DFT results

- Zn₃AsCl₃ in Pm: DFT-PBEsol CBM effective mass 0.22 m_e
- ScAl₄N₅ in Immm, -3.6% biaxial strain in (001), no Poisson relaxation: LAK CBM effective mass 0.52 m_e